Relaxed structures from a DFT study of the etch step (*Ge)2(*GeH)Ge(CH3) + HF(g) → (*Ge)2GeF(CH3) + *GeH2 (HF breaking the Ge-Ge dimer bond) on Ge(100)-(2×1), with one H on each dimer atom

They can include metastable forms, forms that only their symmetry keeps from distorting, and reference structures, such as a clean host or a free molecule. Many lattices were held, and may come from another functional. Learned potentials proposed many of the starting structures, and made any amorphous part.

A slab (1 C, 1 F, 56 Ge and 27 H atoms), relaxed in r2SCAN+rVV10 with the first 32 atoms held:
85
Lattice="11.3135 0 0 0 11.3135 0 0 0 25" pbc="T T F"
H 3.677 0.849 6.007
H 9.331 0.846 6
H 4.808 1.98 6.007
H 10.467 1.982 6
H 0.846 3.674 6
H 6.505 3.677 6.007
H 1.982 4.811 6
H 7.637 4.808 6.007
H 3.674 6.503 6
H 9.334 6.505 6.007
H 4.811 7.639 6
H 10.465 7.637 6.007
H 0.849 9.334 6.007
H 6.503 9.331 6
H 1.98 10.465 6.007
H 7.639 10.467 6
Ge 2.828 0 6.937
Ge 8.485 0 6.937
Ge 0 2.828 6.937
Ge 5.657 2.828 6.937
Ge 2.828 5.657 6.937
Ge 8.485 5.657 6.937
Ge 0 8.485 6.937
Ge 5.657 8.485 6.937
Ge 1.414 1.414 8.352
Ge 7.071 1.414 8.352
Ge 4.243 4.243 8.352
Ge 9.899 4.243 8.352
Ge 1.414 7.071 8.352
Ge 7.071 7.071 8.352
Ge 4.243 9.899 8.352
Ge 9.899 9.899 8.352
Ge 11.292 0.022 9.763
Ge 8.511 2.802 9.764
Ge 2.803 2.853 9.761
Ge 0.02 5.636 9.764
Ge 5.639 5.676 9.763
Ge 2.853 8.461 9.765
Ge 8.462 8.508 9.763
Ge 5.678 11.292 9.763
Ge 4.24 1.416 11.091
Ge 7.079 4.243 11.095
Ge 9.898 7.073 11.096
Ge 1.414 9.9 11.094
Ge 9.901 1.412 11.269
Ge 1.411 4.242 11.263
Ge 4.249 7.069 11.264
Ge 7.072 9.902 11.264
Ge 2.83 0 12.461
Ge 5.657 2.83 12.456
Ge 8.487 5.66 12.47
Ge -0.001 8.487 12.462
Ge -0.001 2.828 12.734
Ge 2.829 5.655 12.721
Ge 5.668 8.481 12.731
Ge 8.491 11.307 12.735
Ge 1.497 1.331 14.025
Ge 6.98 1.484 14.018
Ge 4.33 4.167 14.013
Ge 9.825 4.331 14.035
Ge 7.155 6.984 14.039
Ge 1.331 7.147 14.014
Ge 9.98 9.808 14.034
Ge 4.163 9.976 14.019
Ge 5.119 0.527 15.287
Ge 3.36 2.304 15.28
Ge 7.925 3.373 15.251
Ge 6.155 5.148 15.317
Ge 10.797 6.188 15.304
Ge 9.022 7.946 15.309
Ge 2.3 9.008 15.279
Ge 0.534 10.779 15.289
H 5.505 0.149 16.737
H 2.978 2.682 16.732
H 8.311 2.969 16.713
H 11.221 5.807 16.737
H 2.683 8.624 16.729
H 0.165 11.152 16.743
H 8.647 8.337 16.756
C 5.587 5.631 17.136
H 4.846 6.43 17.066
H 8.644 4.39 17.604
H 5.132 4.765 17.621
H 6.443 5.97 17.718
F 8.78 5.241 17.964

A slab (1 C, 1 F, 56 Ge and 27 H atoms), relaxed in r2SCAN+rVV10 with the first 32 atoms held:
85
Lattice="11.3135 0 0 0 11.3135 0 0 0 25" pbc="T T F"
H 3.677 0.849 6.007
H 9.331 0.846 6
H 4.808 1.98 6.007
H 10.467 1.982 6
H 0.846 3.674 6
H 6.505 3.677 6.007
H 1.982 4.811 6
H 7.637 4.808 6.007
H 3.674 6.503 6
H 9.334 6.505 6.007
H 4.811 7.639 6
H 10.465 7.637 6.007
H 0.849 9.334 6.007
H 6.503 9.331 6
H 1.98 10.465 6.007
H 7.639 10.467 6
Ge 2.828 0 6.937
Ge 8.485 0 6.937
Ge 0 2.828 6.937
Ge 5.657 2.828 6.937
Ge 2.828 5.657 6.937
Ge 8.485 5.657 6.937
Ge 0 8.485 6.937
Ge 5.657 8.485 6.937
Ge 1.414 1.414 8.352
Ge 7.071 1.414 8.352
Ge 4.243 4.243 8.352
Ge 9.899 4.243 8.352
Ge 1.414 7.071 8.352
Ge 7.071 7.071 8.352
Ge 4.243 9.899 8.352
Ge 9.899 9.899 8.352
Ge 11.288 0.025 9.764
Ge 2.831 2.844 9.765
Ge 8.517 2.797 9.764
Ge 0.005 5.642 9.763
Ge 5.632 5.681 9.764
Ge 2.848 8.465 9.761
Ge 8.472 8.481 9.766
Ge 5.672 11.307 9.758
Ge 4.277 1.437 11.139
Ge 7.076 4.24 11.086
Ge 9.874 7.035 11.146
Ge 1.413 9.901 11.092
Ge 1.419 4.248 11.212
Ge 7.069 9.897 11.207
Ge 9.902 1.412 11.277
Ge 4.239 7.077 11.263
Ge 2.83 0.01 12.458
Ge 5.715 2.861 12.525
Ge 8.437 5.606 12.539
Ge 11.308 8.481 12.461
Ge 0.03 2.866 12.69
Ge 2.795 5.658 12.695
Ge 5.654 8.533 12.686
Ge 8.453 11.279 12.689
Ge 1.493 1.353 14.001
Ge 7.027 1.456 14.048
Ge 4.273 4.171 13.998
Ge 7.123 7.065 14.01
Ge 1.324 7.154 14.027
Ge 9.964 9.817 14.002
Ge 4.161 9.996 14.021
Ge 9.852 4.289 14.052
Ge 5.127 0.539 15.298
Ge 3.351 2.301 15.284
Ge 10.775 6.188 15.3
Ge 9.012 7.964 15.29
Ge 2.273 9.049 15.266
Ge 0.509 10.806 15.252
H 9.845 1.466 15.428
Ge 8.753 2.559 15.369
Ge 5.661 5.645 15.351
F 6.815 4.572 16.183
H 3.686 6.709 16.528
H 2.965 2.696 16.729
H 8.632 8.355 16.737
H 2.62 8.717 16.736
H 0.151 11.162 16.713
H 5.486 0.158 16.753
H 8.412 2.891 16.816
H 11.153 5.832 16.757
C 4.687 6.417 16.85
H 5.202 7.285 17.263
H 4.611 5.636 17.61

A slab (1 C, 1 F, 56 Ge and 27 H atoms), relaxed in r2SCAN+rVV10 with the first 32 atoms held:
85
Lattice="11.3135 0 0 0 11.3135 0 0 0 25" pbc="T T F"
H 3.677 0.849 6.007
H 9.331 0.846 6
H 4.808 1.98 6.007
H 10.467 1.982 6
H 0.846 3.674 6
H 6.505 3.677 6.007
H 1.982 4.811 6
H 7.637 4.808 6.007
H 3.674 6.503 6
H 9.334 6.505 6.007
H 4.811 7.639 6
H 10.465 7.637 6.007
H 0.849 9.334 6.007
H 6.503 9.331 6
H 1.98 10.465 6.007
H 7.639 10.467 6
Ge 2.828 0 6.937
Ge 8.485 0 6.937
Ge 0 2.828 6.937
Ge 5.657 2.828 6.937
Ge 2.828 5.657 6.937
Ge 8.485 5.657 6.937
Ge 0 8.485 6.937
Ge 5.657 8.485 6.937
Ge 1.414 1.414 8.352
Ge 7.071 1.414 8.352
Ge 4.243 4.243 8.352
Ge 9.899 4.243 8.352
Ge 1.414 7.071 8.352
Ge 7.071 7.071 8.352
Ge 4.243 9.899 8.352
Ge 9.899 9.899 8.352
Ge 11.292 0.021 9.761
Ge 8.509 2.803 9.762
Ge 2.803 2.854 9.764
Ge 0.02 5.637 9.762
Ge 5.636 5.677 9.762
Ge 2.855 8.458 9.762
Ge 8.459 8.512 9.763
Ge 5.676 11.295 9.764
Ge 4.243 1.42 11.097
Ge 7.072 4.241 11.091
Ge 9.893 7.072 11.092
Ge 1.415 9.896 11.088
Ge 9.9 1.412 11.262
Ge 1.412 4.246 11.265
Ge 4.244 7.066 11.265
Ge 7.066 9.902 11.264
Ge 2.824 0.001 12.455
Ge 5.656 2.837 12.468
Ge 8.482 5.656 12.459
Ge 11.311 8.486 12.457
Ge 8.484 0 12.726
Ge 11.308 2.832 12.724
Ge 2.832 5.653 12.732
Ge 5.665 8.474 12.727
Ge 1.491 1.335 14.015
Ge 7.003 1.509 14.023
Ge 4.338 4.174 14.039
Ge 9.806 4.318 14.02
Ge 7.144 6.97 14.029
Ge 1.328 7.15 14.018
Ge 9.976 9.816 14.02
Ge 4.148 9.961 14.008
Ge 5.112 0.532 15.237
Ge 3.347 2.307 15.279
Ge 7.952 3.367 15.304
Ge 6.181 5.135 15.344
Ge 10.779 6.181 15.28
Ge 9.01 7.95 15.28
Ge 2.286 9.015 15.284
Ge 0.523 10.788 15.28
H 5.485 0.139 16.71
H 2.977 2.647 16.741
H 8.373 2.97 16.729
H 11.159 5.805 16.732
H 8.64 8.335 16.732
H 2.677 8.641 16.734
H 0.149 11.168 16.732
H 4.936 6.478 17.1
C 5.689 5.689 17.162
H 5.68 1.601 17.61
H 5.291 4.834 17.707
H 6.572 6.072 17.677
F 5.812 2.456 17.961

A slab (1 C, 1 F, 56 Ge and 27 H atoms), relaxed in r2SCAN+rVV10 with the first 32 atoms held:
85
Lattice="11.3135 0 0 0 11.3135 0 0 0 25" pbc="T T F"
H 3.677 0.849 6.007
H 9.331 0.846 6
H 4.808 1.98 6.007
H 10.467 1.982 6
H 0.846 3.674 6
H 6.505 3.677 6.007
H 1.982 4.811 6
H 7.637 4.808 6.007
H 3.674 6.503 6
H 9.334 6.505 6.007
H 4.811 7.639 6
H 10.465 7.637 6.007
H 0.849 9.334 6.007
H 6.503 9.331 6
H 1.98 10.465 6.007
H 7.639 10.467 6
Ge 2.828 0 6.937
Ge 8.485 0 6.937
Ge 0 2.828 6.937
Ge 5.657 2.828 6.937
Ge 2.828 5.657 6.937
Ge 8.485 5.657 6.937
Ge 0 8.485 6.937
Ge 5.657 8.485 6.937
Ge 1.414 1.414 8.352
Ge 7.071 1.414 8.352
Ge 4.243 4.243 8.352
Ge 9.899 4.243 8.352
Ge 1.414 7.071 8.352
Ge 7.071 7.071 8.352
Ge 4.243 9.899 8.352
Ge 9.899 9.899 8.352
Ge 11.293 0.021 9.762
Ge 8.51 2.803 9.762
Ge 2.804 2.853 9.764
Ge 0.02 5.636 9.761
Ge 5.635 5.679 9.762
Ge 2.853 8.46 9.764
Ge 8.459 8.512 9.762
Ge 5.677 11.294 9.763
Ge 4.243 1.417 11.095
Ge 7.072 4.239 11.089
Ge 9.897 7.073 11.089
Ge 1.417 9.899 11.093
Ge 9.901 1.411 11.263
Ge 1.412 4.244 11.262
Ge 4.245 7.07 11.264
Ge 7.069 9.901 11.264
Ge 2.832 0 12.463
Ge 5.66 2.828 12.463
Ge 8.483 5.656 12.454
Ge 0 8.485 12.457
Ge 0.004 2.823 12.725
Ge 2.835 5.649 12.725
Ge 5.661 8.483 12.728
Ge 8.487 11.312 12.728
Ge 1.499 1.331 14.025
Ge 6.995 1.497 14.025
Ge 4.337 4.165 14.027
Ge 9.807 4.308 14.011
Ge 7.147 6.976 14.019
Ge 1.347 7.157 14.012
Ge 9.984 9.816 14.022
Ge 4.167 9.979 14.024
Ge 10.776 6.189 15.244
Ge 5.131 0.53 15.289
Ge 3.363 2.3 15.283
Ge 7.947 3.365 15.289
Ge 6.181 5.137 15.32
Ge 9.002 7.96 15.28
Ge 2.301 9.018 15.288
Ge 0.53 10.783 15.29
H 5.507 0.15 16.741
H 2.979 2.675 16.736
H 8.344 2.982 16.729
H 11.181 5.773 16.697
H 8.636 8.329 16.735
H 2.675 8.628 16.738
H 0.15 11.159 16.74
H 4.921 6.427 17.112
C 5.693 5.656 17.153
H 5.31 4.79 17.696
H 6.569 6.05 17.671
H 10.566 6.671 18.001
F 10.249 7.159 18.728

A slab (1 C, 1 F, 56 Ge and 27 H atoms), relaxed in r2SCAN+rVV10 with the first 32 atoms held:
85
Lattice="11.3135 0 0 0 11.3135 0 0 0 25" pbc="T T F"
H 3.677 0.849 6.007
H 9.331 0.846 6
H 4.808 1.98 6.007
H 10.467 1.982 6
H 0.846 3.674 6
H 6.505 3.677 6.007
H 1.982 4.811 6
H 7.637 4.808 6.007
H 3.674 6.503 6
H 9.334 6.505 6.007
H 4.811 7.639 6
H 10.465 7.637 6.007
H 0.849 9.334 6.007
H 6.503 9.331 6
H 1.98 10.465 6.007
H 7.639 10.467 6
Ge 2.828 0 6.937
Ge 8.485 0 6.937
Ge 0 2.828 6.937
Ge 5.657 2.828 6.937
Ge 2.828 5.657 6.937
Ge 8.485 5.657 6.937
Ge 0 8.485 6.937
Ge 5.657 8.485 6.937
Ge 1.414 1.414 8.352
Ge 7.071 1.414 8.352
Ge 4.243 4.243 8.352
Ge 9.899 4.243 8.352
Ge 1.414 7.071 8.352
Ge 7.071 7.071 8.352
Ge 4.243 9.899 8.352
Ge 9.899 9.899 8.352
Ge 11.293 0.022 9.761
Ge 8.51 2.805 9.762
Ge 2.803 2.853 9.763
Ge 0.019 5.637 9.763
Ge 5.637 5.678 9.762
Ge 2.855 8.459 9.762
Ge 8.46 8.51 9.764
Ge 5.676 11.293 9.763
Ge 4.242 1.418 11.092
Ge 7.072 4.241 11.092
Ge 9.893 7.068 11.096
Ge 1.419 9.899 11.089
Ge 9.902 1.413 11.262
Ge 1.412 4.246 11.264
Ge 4.249 7.071 11.263
Ge 7.068 9.9 11.265
Ge 2.83 0 12.46
Ge 5.659 2.829 12.459
Ge 8.478 5.655 12.468
Ge 0.001 8.486 12.453
Ge 8.483 0.004 12.724
Ge 0.001 2.827 12.727
Ge 2.841 5.648 12.724
Ge 5.662 8.48 12.734
Ge 1.5 1.336 14.021
Ge 6.997 1.506 14.021
Ge 4.345 4.169 14.026
Ge 9.806 4.308 14.024
Ge 7.141 6.974 14.04
Ge 1.355 7.162 14.007
Ge 9.981 9.821 14.011
Ge 4.167 9.983 14.023
Ge 10.783 6.2 15.235
Ge 5.135 0.535 15.282
Ge 3.366 2.303 15.278
Ge 7.947 3.36 15.305
Ge 6.179 5.131 15.344
Ge 9.009 7.966 15.277
Ge 2.3 9.024 15.285
Ge 0.526 10.787 15.279
H 5.509 0.156 16.735
H 2.983 2.673 16.732
H 8.343 2.939 16.73
H 11.175 5.826 16.708
H 8.67 8.34 16.737
H 2.667 8.632 16.737
H 0.144 11.159 16.731
H 4.853 6.392 17.103
C 5.626 5.622 17.162
H 9.717 5.631 17.62
H 5.222 4.743 17.668
H 6.486 5.998 17.716
F 8.865 5.508 17.982

A slab (1 C, 1 F, 56 Ge and 27 H atoms), relaxed in r2SCAN+rVV10 with the first 32 atoms held:
85
Lattice="11.3135 0 0 0 11.3135 0 0 0 25" pbc="T T F"
H 3.677 0.849 6.007
H 9.331 0.846 6
H 4.808 1.98 6.007
H 10.467 1.982 6
H 0.846 3.674 6
H 6.505 3.677 6.007
H 1.982 4.811 6
H 7.637 4.808 6.007
H 3.674 6.503 6
H 9.334 6.505 6.007
H 4.811 7.639 6
H 10.465 7.637 6.007
H 0.849 9.334 6.007
H 6.503 9.331 6
H 1.98 10.465 6.007
H 7.639 10.467 6
Ge 2.828 0 6.937
Ge 8.485 0 6.937
Ge 0 2.828 6.937
Ge 5.657 2.828 6.937
Ge 2.828 5.657 6.937
Ge 8.485 5.657 6.937
Ge 0 8.485 6.937
Ge 5.657 8.485 6.937
Ge 1.414 1.414 8.352
Ge 7.071 1.414 8.352
Ge 4.243 4.243 8.352
Ge 9.899 4.243 8.352
Ge 1.414 7.071 8.352
Ge 7.071 7.071 8.352
Ge 4.243 9.899 8.352
Ge 9.899 9.899 8.352
Ge 11.289 0.025 9.764
Ge 2.834 2.84 9.766
Ge 8.516 2.797 9.765
Ge 0.005 5.64 9.759
Ge 5.632 5.682 9.765
Ge 2.852 8.462 9.761
Ge 8.473 8.48 9.766
Ge 5.673 11.308 9.761
Ge 4.282 1.44 11.147
Ge 7.073 4.239 11.087
Ge 9.875 7.032 11.145
Ge 1.415 9.899 11.088
Ge 1.415 4.241 11.207
Ge 7.071 9.895 11.21
Ge 9.901 1.411 11.276
Ge 4.239 7.076 11.264
Ge 2.832 0.007 12.458
Ge 5.713 2.873 12.54
Ge 8.445 5.598 12.535
Ge 11.307 8.483 12.456
Ge 0.031 2.86 12.691
Ge 2.786 5.653 12.684
Ge 5.662 8.522 12.691
Ge 8.452 11.282 12.692
Ge 1.496 1.348 14.002
Ge 4.258 4.186 14.011
Ge 7.133 7.045 14.01
Ge 1.321 7.15 14.015
Ge 9.963 9.816 14.001
Ge 4.162 9.99 14.018
Ge 7.03 1.46 14.056
Ge 9.855 4.282 14.055
Ge 0.515 10.796 15.247
Ge 5.128 0.533 15.297
Ge 3.352 2.298 15.289
Ge 10.779 6.185 15.295
Ge 9.015 7.961 15.289
Ge 2.276 9.033 15.259
H 9.848 1.466 15.442
Ge 8.755 2.559 15.383
Ge 5.654 5.659 15.362
F 6.747 4.534 16.207
H 2.966 2.68 16.738
H 4.823 7.662 16.706
H 8.632 8.347 16.737
H 2.613 8.69 16.729
H 0.157 11.153 16.709
H 5.476 0.149 16.755
H 8.414 2.903 16.827
H 11.166 5.834 16.751
C 4.794 6.582 16.854
H 3.757 6.263 16.974
H 5.363 6.322 17.75

A slab (1 C, 1 F, 56 Ge and 27 H atoms), relaxed in r2SCAN+rVV10 with the first 32 atoms held:
85
Lattice="11.3135 0 0 0 11.3135 0 0 0 25" pbc="T T F"
H 3.677 0.848 6.007
H 9.331 0.846 6
H 4.808 1.98 6.007
H 10.467 1.982 6
H 0.846 3.674 6
H 6.505 3.677 6.007
H 1.982 4.811 6
H 7.637 4.808 6.007
H 3.674 6.503 6
H 9.334 6.505 6.007
H 4.811 7.639 6
H 10.465 7.637 6.007
H 0.848 9.334 6.007
H 6.503 9.331 6
H 1.98 10.465 6.007
H 7.639 10.467 6
Ge 2.828 0 6.937
Ge 8.485 0 6.937
Ge 0 2.828 6.937
Ge 5.657 2.828 6.937
Ge 2.828 5.657 6.937
Ge 8.485 5.657 6.937
Ge 0 8.485 6.937
Ge 5.657 8.485 6.937
Ge 1.414 1.414 8.352
Ge 7.071 1.414 8.352
Ge 4.243 4.243 8.352
Ge 9.899 4.243 8.352
Ge 1.414 7.071 8.352
Ge 7.071 7.071 8.352
Ge 4.243 9.899 8.352
Ge 9.899 9.899 8.352
Ge 11.289 0.024 9.766
Ge 2.834 2.841 9.767
Ge 8.516 2.798 9.768
Ge 0.004 5.641 9.762
Ge 5.635 5.679 9.768
Ge 2.852 8.461 9.761
Ge 8.472 8.48 9.768
Ge 5.673 11.309 9.761
Ge 4.283 1.442 11.148
Ge 7.075 4.239 11.097
Ge 9.872 7.031 11.149
Ge 1.415 9.897 11.091
Ge 1.415 4.241 11.209
Ge 7.071 9.897 11.209
Ge 9.902 1.411 11.279
Ge 4.24 7.074 11.265
Ge 2.83 0.01 12.457
Ge 5.712 2.873 12.55
Ge 11.305 8.482 12.46
Ge 8.44 5.603 12.55
Ge 0.026 2.864 12.695
Ge 2.785 5.655 12.689
Ge 5.658 8.529 12.688
Ge 8.451 11.283 12.695
Ge 1.494 1.352 14.002
Ge 4.255 4.189 14.02
Ge 7.125 7.062 14.019
Ge 1.32 7.152 14.021
Ge 9.966 9.819 14.005
Ge 4.163 9.996 14.018
Ge 7.031 1.459 14.065
Ge 9.853 4.285 14.067
Ge 5.126 0.535 15.304
Ge 3.348 2.299 15.295
Ge 10.779 6.189 15.306
Ge 9.015 7.967 15.297
Ge 2.275 9.043 15.258
Ge 0.513 10.804 15.251
H 9.859 1.454 15.412
Ge 8.764 2.55 15.386
Ge 5.677 5.64 15.369
F 6.822 4.503 16.13
H 2.958 2.679 16.744
H 4.098 7.169 16.653
H 8.632 8.36 16.745
H 2.611 8.709 16.733
H 0.158 11.158 16.714
H 5.472 0.141 16.76
H 8.447 2.865 16.842
H 11.169 5.837 16.762
C 4.864 6.448 16.94
H 4.413 5.661 17.547
H 5.64 6.956 17.517
